First-principles data

Calculations on ordered PtSn₀.₂₅Ge₀.₇₅Se (P1) with HSE yield a calculated energy band gap of 0.76 eV.